PET-OMat-S (machine-learned potential) run on Y3Sc2InN6 [Cm] finished: energy of formation = -1.47 eV/atom
r²SCAN run on Fe3Co2Ni [P4/mmm] finished: net moment = 2.27 μB/atom
PBE+D3(BJ) run on Sb2SSeI2 [Pmn21], [100]–[001] shear strain: +5.4% (remark: doubtful) finished: hole mass (harmonic mean over directions) = 1.055 m_e
MACE-MPA-0 (machine-learned potential) run on Hf6CO [P312] finished: shear modulus (Hill average) = 62.37 GPa, Young's modulus (Hill average) = 163.5 GPa, elastic constant C11 = 225.3 GPa, elastic constant C12 = 107.7 GPa, elastic constant C13 = 93.91 GPa, elastic constant C33 = 254.2 GPa
DFT-LDA run on Sn2Pb2Se3Te [P4/mmm] finished: energy of formation = -0.38 eV/atom
GGA-PBEsol run on Mn2ZrGeO6 [R3] finished: volume = 10.9 Å³/atom
PBE0 run on CaPbCrNbO6 [F-43m] finished: computed band gap = 3.88 eV
GGA-PBE run on W2SiGe3 [Amm2] finished: energy of formation = -0.02 eV/atom
MACE-MPA-0 (machine-learned potential) run on GeSi3O8 [C2], -0.8% biaxial strain in the (100) plane finished: volume = 15.5 Å³/atom
revPBE run on SnGeS2Se2, isolated sheet finished: computed smallest direct gap = 0.454 eV
GGA-PBE run on MgCd3Te4 [P3m1] finished: volume = 35.8 Å³/atom
GGA-PBE run on RbFePBr [Cc] (remark: doubtful; without LO-TO splitting) finished: top optical phonon = 464 cm-1
PBE+D3(BJ) run on HfSSe [P3m1] finished: lattice constant a = 3.660 Å, lattice constant c = 5.913 Å, density = 7.010 g/cm³, mean distance to the nearest neighbour = 2.583 Å, shortest distance from Hf to its first shell of neighbours = 2.539 Å, longest distance from Hf to its first shell of neighbours = 2.671 Å
GGA-PBE run on Hf5NbN6 [C2/m], +0.75% biaxial strain in the (001) plane finished: density of states within about 0.4 eV of the Fermi level = 0.305 states/eV per atom, energy relative to the unstrained cell = 1.911 meV/atom, mean in-plane stress, positive in tension = 3.616 GPa
BLYP run on BaSr2Cl6 [P-6], -3% biaxial strain in the (0001) plane finished: mean electron mass = 0.57 m_e
GGA-PBEsol run on Ga3Al2As2Sb3 [Imm2] finished: longest distance from As to its first shell of neighbours = 2.515 Å
GGA-PBEsol run on SnZrO3 [Pm-3m] finished: computed smallest direct gap = 1.698 eV
GGA-PBEsol run on WGe [P213] finished: energy of formation = 0.04 eV/atom
rVV10 run on Li2ZrMoO4 [P-6m2] finished: density of states within about 0.2 eV of the Fermi level = 0.632 states/eV per atom
EAM (force field) run on TaMo3 [Pmma] finished: volume = 16.1 Å³/atom
GGA-PBEsol run on Au3Mg [Pm-3m] finished: energy of formation = -0.40 eV/atom
GGA-PBEsol run on kesterite Cu2ZnSnSe4 [I-4], +2% strain along the [110] axis, no transverse cell relaxation finished: energy relative to the unstrained cell = 2.818 meV/atom, uniaxial stress, positive in tension = 2.061 GPa
WC run on Be12Co [I4/mmm], -1.5% biaxial strain parallel to (001) finished: density of states within about 0.4 eV of the Fermi level = 0.166 states/eV per atom, energy relative to the unstrained cell = 4.451 meV/atom, mean in-plane stress, positive in tension = -5.971 GPa
WC run on PbSi5C3Ge3 [P3m1] (remark: doubtful: it includes the strain energy of another functional's geometry) finished: energy of formation = 0.49 eV/atom
optB88-vdW run on SnS [Imm2], +2.4% biaxial strain parallel to (010) (remark: doubtful) finished: computed band gap = 0.41 eV; vs experimental value: unstrained SnS (phase not stated): band gap 1.1 eV (indirect, bulk)
PBE0@PBE run on Hf2ZrS6 [R-3], +2.25% biaxial strain parallel to (0001) finished: computed smallest direct gap = 3.294 eV
r²SCAN run on Pb3HfTi2O9 [Cmmm], at 12 GPa finished: volume = 12.1 Å³/atom
GGA-PBE run on Co2GeSi [P21], [001]–[010] shear strain: +1.5% finished: energy relative to the unstrained cell = 0.836 meV/atom, shear stress = 1.518 GPa
GGA-PBE run on SnGe3C4 [R-3m] finished: energy relative to the Pm order = 22.80 meV/atom
WC run on YTaO4 [P21], +2% biaxial strain parallel to (001) finished: mean electron mass = 1.32 m_e
PBE+U run on BaAgCrF6 [P-31c] finished: energy of formation = -3.06 eV/atom
GGA-PBE run on CoPtCu [P3m1] (remark: not the ground state) finished: density of states within about 0.4 eV of the Fermi level = 1.042 states/eV per atom, largest spin moment on one atom = 1.898 μB